According to LAK, monoclinic HfSnTe₂S₂ (P2/m) (remark: doubtful: it includes the strain energy of another functional's geometry) has a formation energy referenced to the P2/m phases of HfSnS₄ and HfSnTe₄ of -19.07 meV/atom.
According to LAK, HfSnTe3S (Pm) (remark: doubtful: it includes the strain energy of another functional's geometry) has a formation energy referenced to the P2/m phases of HfSnS₄ and HfSnTe₄ of -38.60 meV/atom.